DFT results

Formula & Symmetry & Case & Functional & Result & experimental value \\
\hline
IrZr₄ (121) & I4/m, No. 87 & - & r²SCAN & work function 4.00 eV & - \\
rutile-type VF₂ & - & - & r²SCAN+rVV10 & density 4.02 g/cm³; energy above competing phases -114 meV/atom; cohesive energy 5.28 eV/atom & density = 3.96 g/cm³ (293 K) \\
CrZnO₄ (021) & Cmcm, No. 63 & NSP calculation & r²SCAN+rVV10 & surface energy 0.74 J/m² & - \\
FeTbSi & P4/nmm, No. 129 & - & r²SCAN & energy of formation -0.55 eV per atom & - \\